DFT results

With B3LYP-D4/C-PCM with 12 explicit outer waters, we obtain for the aqueous [Hg(C2HO4)(H2O)5]⁺ ion (octahedral, singlet, ligand bound by 1 carboxyl O, protonated at carboxyl O; ligand, in any protonation state: oxalate) a mean bond length from Hg to the ligand's carboxyl O of 2.280 Å, a mean bond length from Hg to water of 2.469 Å, a number of hydrogen bonds donated to the outer waters of 11 and a number of hydrogen bonds accepted from the outer waters of 5.